Crystal	Symmetry	Functional	Magnetic moment [μB/atom]
lanthanum nickel boride (La2Ni9B6)	R-3m	DFT-PBE	0.00
gold uranium selenide (AuUSe)	P4/nmm	DFT-PBE	1.00